Computed values

| formula | case | functional | remark | result |
|---|---|---|---|---|
| amorphous InGaZnO4 (cooled at 270 K/ps) | In atom (bonded to 5 O at 2.07 to 2.33 Å) (the lower in coupling of 2 such), defect-free, quenched sample 4 | DFT-r2SCAN | such values missed their lab check, which had only other elements; a learned potential made the glass | ¹¹⁵In NQCC (C_Q) 151 MHz; asymmetry parameter of the nuclear quadrupole interaction 0.83 |
| a-In–Ga–Zn–O with cation ratio In:Ga:Zn = 2:2:1 | In atom (bonded to 5 O; 2.67 Å from the defect) at interstitial H (charge -1; as a hydroxyl; nearest metals Zn at 2.4 Å, In at 2.7 Å, In at 2.8 Å, Ga at 2.9 Å and In at 3.1 Å) | HSE06 on r2SCAN geometries | such values missed their lab check, which had only other elements; a learned potential made the glass; metals trap two of the electrons, and in HSE06 such forms are almost never as stable as charge +1 | ¹¹⁵In NQCC (C_Q) -279 MHz |